Calculated properties

r2SCAN gives the (11-20) surface of In3AlN3P (space group P3m1) (8.9 Å film) a surface energy of 0.57 J/m2.
PBEsol gives CoSbO$_{4}$ (space group C2/c) a maximum site-projected spin moment of 1.587 μ_B.
PBEsol gives a (110) film of AuSn (about 15 Å thick) a mean density of states in a window of roughly ±0.2 eV centred on E$_{F}$ of 0.419 states/eV per atom.
r2SCAN predicts that Cr substituting for Fe in Fe2PtPdSi2 (space group P4mm) (1 in 8) has a unit-cell edge length a of 3.563 Å, a cell parameter along the c axis of 6.250 Å, a ⟨d$_{NN}$⟩ (dopant site, 8-fold coordination) of 2.510 Å and a lattice volume change on a per-atom basis of 1.421 %.
HSE06 predicts that Cd$_{2}$HgSeTe$_{2}$ (space group Cmc2$_{1}$) has an average electron effective mass of 0.07 m_0.
HSE06 gives Sr$_{3}$Zn$_{2}$Sn$_{2}$ (space group Immm) a mean density of states in a window of roughly ±0.4 eV centred on E$_{F}$ of 0.361 states/eV per atom.
r2SCAN predicts that a neutral In antisite on the Al site (InAl) (site 4 of 5) in InAl$_{5}$P$_{2}$As$_{4}$ (space group P1) (24-atom cell, from the pure elements) has a formation energy of 0.62 eV.
EAM (force field) gives TaW4Mo4 (space group I4/mmm) (remark: without LO-TO splitting) a highest Γ-point phonon frequency of 246 cm-1.
PBEsol predicts that MoPd5 (space group P-62m) has a frequency of the lowest Γ-point optical mode (negative values denote imaginary frequencies) of 111.1 cm-1.
r2SCAN predicts that a (11$\bar{2}$0) slab of ordered Hg$_{0.2}$Zn$_{0.8}$Se$_{0.4}$Te$_{0.6}$ (space group R3m) (4.2 Å film) has a conduction band minimum below the vacuum level of 3.30 eV.
LDA predicts that a (100) film of AgAl (about 9 Å thick ({110} on the underlying cubic axes), with In for the outermost Al) has a calculated electronic band gap of 0.00 eV.
HSE06 gives Co$_{3}$Al$_{2}$Si (space group P4/mmm) a mean density of states in a window of roughly ±0.2 eV centred on E$_{F}$ of 0.237 states/eV per atom, a spin polarisation near the Fermi level of 19.51 % and a maximum site-projected spin moment of 0.868 μ_B.
PBEsol predicts that a (101) slab of TiTa$_{4}$W$_{5}$ (space group P4/mmm) (9.4 Å film) has a work function Φ of 4.07 eV.
HSE12s predicts that a (010) slab of ordered Cd$_{0.25}$Zn$_{0.75}$S$_{0.75}$Te$_{0.25}$ (space group Cm) (7.9 Å film) has a calculated min. direct gap of 2.976 eV.
HSE06 gives a Co dopant on a Cr site (CoCr) in TaCrB$_{4}$ (space group P6/mmm) (1 in 4) (remark: doubtful) a mean density of states in a window of roughly ±0.4 eV centred on E$_{F}$ of 0.152 states/eV per atom, a spin polarisation near the Fermi level of -2.45 %, a total magnetic moment per cell of 10.35 μ_B and a maximum site-projected spin moment of 2.850 μ_B.
rev-vdW-DF2 gives Zr$_{2}$SnTiTe$_{8}$ (space group C2/m) a mean atomic volume of 31.1 A^3/atom.
optB86b-vdW gives Th2Al2C3 (space group Pnnm) (remark: doubtful: it includes the strain energy of another functional's geometry) a formation energy of -0.45 eV atom⁻¹.
AM05 predicts that a (11$\bar{2}$0) slab of LiNbO3-type LiReO$_{3}$ (10.1 Å film) (remark: doubtful: it includes the strain energy of another functional's geometry) has a surface energy of 1.31 J/m2.
r2SCAN predicts that CaGaAlS$_{4}$ (space group C2/c) has a unit-cell edge length a of 7.548 Å, a unit-cell parameter b of 11.31 Å and a cell parameter along the c axis of 7.468 Å.
PBEsol gives ordered Tl$_{2}$Cd$_{0.5}$Hg$_{0.5}$SiTe$_{4}$ (space group P$\bar{4}$2m) a formation energy of -0.21 eV atom⁻¹.
r2SCAN gives a Co dopant on a Ni site (CoNi) in ScRhNi$_{4}$ (space group F$\bar{4}$3m) (1 in 16) a mean density of states in a window of roughly ±0.4 eV centred on E$_{F}$ of 1.117 states/eV per atom, a spin polarisation near the Fermi level of -60.36 %, a total magnetic moment per cell of 11.88 μ_B and a maximum site-projected spin moment of 2.062 μ_B.
BEEF-vdW predicts that an As dopant on a Te site (AsTe) (site 2 of 3) in ordered PbSe$_{0.5}$Te$_{0.5}$ (space group Pm) (1 in 6) (remark: doubtful: it includes the strain energy of another functional's geometry) has a substitutional energy of 1.30 eV.
HSE06 predicts that a (10$\bar{1}$0) slab of MgCu$_{5}$ (space group R32) (5.2 Å film) has a work function Φ of 3.97 eV.
PBEsol gives a (100) slab of TiNb$_{3}$C$_{2}$N$_{2}$ (space group I4/mmm) (6.6 Å film) a work function Φ of 3.31 eV.
HSE03 gives a neutral Au interstitial in MgAu5Bi (space group P4/mmm) (28-atom cell) a mean density of states in a window of roughly ±0.4 eV centred on E$_{F}$ of 0.294 states/eV per atom.
HSE06 gives FeCo$_{11}$Ni$_{3}$Cu$_{3}$ (space group P31m) (middle pair) (remark: doubtful: it includes the strain energy of another functional's geometry) a pairwise interaction energy ΔE$_{int}$ (positive = repulsive) of 0.160 eV.
rVV10 gives a sheet of Bi$_{2}$Sb$_{4}$SeTe$_{8}$ (space group C2/m) (2 layers) a conduction band minimum below the vacuum level of 4.72 eV.
mBEEF gives a (100) slab of ZrMnPt$_{2}$ (space group I4/mmm) (8.0 Å film) a work function Φ of 4.21 eV.
r2SCAN gives a neutral Pd interstitial in La2ZrPd9 (space group P4/mmm) (24-atom cell, from the pure elements) a formation energy of 1.94 eV.
PBEsol gives a neutral vacancy on the Co sublattice (VCo) (site 4 of 7) in Co$_{13}$Ni$_{3}$ (space group Amm2) (32-atom cell, Ni-rich) a formation energy of 2.07 eV.
PET-OMat-S (machine-learned potential) gives ordered Zr$_{2}$GaSe$_{1.5}$S$_{2.5}$ (space group Cm) a formation energy of -1.24 eV atom⁻¹.
BEEF-vdW gives HfSe$_{5}$ (space group Cmcm) (remark: without LO-TO splitting) a highest Γ-point phonon frequency of 286 cm-1.